First-principles data

orthorhombic K₂HfH₂F₄ (space group Amm2, #38) by GW (G0W0 from HSE06) -> calculated band gap 6.8 eV
Sb4Se3Te3 (space group Immm) by r²SCAN+rVV10 -> calculated band gap 0.0 eV; vs experimental value: Sb2Se1.5Te1.5 (alloy): optical gap 0.09 eV (optical properties)
(101̄0) hexagonal MgSc₂N surface (space group P6₃/mmc, #194), 13.9 Å film by HSE06 -> calculated band gap 0.0 eV
Zr4PtSi (space group P4/mcc) by HSE06 -> calculated band gap 0.0 eV
Pt3Cu4 (space group R3m), (11-20) surface, 5.3 Å film by HSE06 -> calculated band gap 0.0 eV
monoclinic Ta₄V₄GaGe₃ (space group P2/m, #10) by HSE06 -> calculated band gap 0.0 eV
Pd₂AuCuSn₄, thin (101̄0)-oriented layer, about 11 Å thick by HSE06 -> calculated band gap 0.0 eV
(100) monoclinic hafnium dioxide surface (space group C2/m, #12), 5.2 Å film by r2SCAN -> calculated band gap 4.5 eV; vs experimental value: bulk HfO2 (phase not stated): band gap 5.65 eV (indirect)
(100) tetragonal ZrTiCu surface (space group P4/nmm, #129), 6.1 Å film by HSE06 -> calculated band gap 0.0 eV
monoclinic Sb₃As₅Se₁₂ (space group Pm, #6) by rev-vdW-DF2 -> calculated band gap 0.4 eV
Au2Cu8Si (space group C2/m), (100) surface, 6.3 Å film by HISS -> calculated band gap 0.0 eV
(101) tetragonal Zr₂TiO₆ surface (space group P4₂/mnm, #136), 8.5 Å film by HSE06 -> calculated band gap 5.5 eV